| crystal | case | theory | remark | energy relative to rutile [meV per formula unit] |
|---|---|---|---|---|
| α-PbO2-type TiO2 with 2 Sc and 1 Mo both substituting for Ti per 16 formula units | relaxed to zero stress, lowest-energy configuration sampled | DFT-PBEsol | the same calculation in r2SCAN+rVV10 missed its lab check; the rutile cell can't hold a distortion that may lower it; these methods wrongly put other TiO2 phases below rutile; the α-PbO2-type cell's phonons weren't tested | -31.6 |
| Lu/F co-substituted TiO2 (α-PbO2 type, 16 f.u., 1 Lu replacing Ti and 1 F replacing O) | relaxed to zero stress, lowest-energy configuration sampled | DFT (LDA) | the same calculation in r2SCAN+rVV10 missed its lab check; the rutile cell can't hold a distortion that may lower it; these methods wrongly put other TiO2 phases below rutile; the α-PbO2-type cell's phonons weren't tested | -34.0 |